Computed values

According to harmonic transition-state theory on optB88-vdW//rev-vdW-DF2, breakdown of CHCHO already adsorbed on iridium (211) into HCO* and CH* (remark: the same calculation in rev-vdW-DF2 missed its lab check on barriers) has a decadic logarithm of the forward rate coefficient in s⁻¹ at 200 °C of 2.2, a decadic logarithm of the forward rate coefficient in s⁻¹ at 300 °C of 4.0, a decadic logarithm of the forward rate coefficient in s⁻¹ at 400 °C of 5.4 and a log10 of the reverse reaction rate per site in s⁻¹ at unit coverages and 300 °C of -0.3.
According to ωB97M-V//ωB97X-D3(BJ), the gas-phase dissociative electron attachment e⁻ + SiCl2(OSiMe3) → SiCl2 + OSiMe3⁻ (remark: not checked against measurements) has a thermochemical reaction threshold ΔE(0 K) of 0.82 eV.